Relaxed structures from a DFT study of the aqueous cleavage of the Si-F bond of Si(OSiH3)3-F (a cluster model of fluorinated SiO2) by H3PO4; 3 further explicit waters

They can include metastable forms and fragments. Learned potentials proposed many of the starting structures.

An intermediate (1 F, 18 H, 10 O, 1 P and 4 Si atoms, singlet), relaxed in B3LYP-D4 in a continuum of water:
34
pbc="F F F"
Si 3.388 1.91 0.616
O 2.219 0.751 0.411
Si 1.239 0.372 -0.884
O 1.6 -0.908 -1.855
Si 1.282 -2.528 -1.832
O -0.194 1.19 -1.122
Si -0.512 2.662 -1.823
F 2.084 1.46 -1.898
O -0.619 -2.212 2.064
P 0.204 -0.955 1.728
O 1.609 -1.224 2.376
O -0.352 0.308 2.43
O 0.302 -0.785 0.224
O -2.582 -0.174 -0.652
O -2.644 1.096 1.742
O -2.513 -2.628 0.493
H 3.818 1.801 2.03
H 2.842 3.264 0.369
H 4.551 1.664 -0.268
H 1.837 -3.173 -0.619
H -0.172 -2.795 -1.92
H 1.95 -3.098 -3.027
H 0.289 3.731 -1.185
H -0.253 2.632 -3.281
H -1.953 2.916 -1.59
H -3.355 -2.759 0.958
H 2.283 -0.62 2.002
H -2.785 0.661 0.862
H -3.174 0.046 -1.387
H -2.603 -1.764 0.011
H -1.701 0.205 -0.883
H -3.331 0.739 2.327
H -1.31 0.634 2.159
H -1.442 -2.415 1.425

The products' complex (1 F, 18 H, 10 O, 1 P and 4 Si atoms, singlet), relaxed in B3LYP-D4 in a continuum of water:
34
pbc="F F F"
Si -2.777 0.646 -1.947
O -1.8 -0.136 -0.85
Si -0.879 0.278 0.425
O -1.421 1.664 1.022
Si -1.103 3.117 1.743
O -0.902 -0.949 1.455
Si -0.123 -1.886 2.571
F 0.693 1.054 3.134
O 3.148 0.135 -0.042
P 1.897 -0.204 -0.756
O 1.6 -1.743 -0.682
O 1.946 0.247 -2.246
O 0.658 0.53 -0.112
O -0.586 -2.52 -1.902
O 3.007 1.224 2.395
O 0.14 -0.66 -3.81
H -2.039 1.78 -2.548
H -3.988 1.143 -1.255
H -3.143 -0.346 -2.979
H -1.981 4.114 1.087
H 0.312 3.497 1.538
H -1.435 3.047 3.182
H -0.616 -1.549 3.924
H 1.34 -1.703 2.482
H -0.465 -3.294 2.26
H 0.514 -0.987 -4.643
H -0.846 -3.455 -1.884
H 1.217 -0.106 -2.885
H -1.313 -2.019 -1.486
H 0.787 -2.098 -1.165
H 3.092 0.806 1.494
H 1.651 1.113 2.831
H -0.178 -1.456 -3.328
H 3.594 0.716 2.977
